Computed values

## SrMg5P4 (P-3m1), +1.5% shear strain between [11-20] and [0001]
DFT (r2SCAN) results
E_strain: 0.561 meV/atom
shear stress component: 0.565 GPa

## InPd4BiSb2 (P1, No. 1)
hybrid DFT (HSE06) results
calculated bandgap energy: 0.00 eV